First-principles data

| Formula | Space group | Case | Functional | Remark | r_min(Be–O), charge state q = +2 [angstrom] | Displacement of Be from the lattice site in charge state +2 [angstrom] | r_min(Be–O), charge state q = +1 [angstrom] | Displacement of Be from the lattice site in charge state +1 [angstrom] | r_min(Be–O), charge state q = -2 [angstrom] | Displacement of Be from the lattice site in charge state -2 [angstrom] |
|---|---|---|---|---|---|---|---|---|---|---|
| HZO | P-1, No. 2 | Be replacing Hf (Be_Hf), ordered phase of the alloy | DD-RSH-CAM | this charge state isn't settled | 1.63 | 0.93 | 1.57 | 1.04 | 1.53 | 1.07 |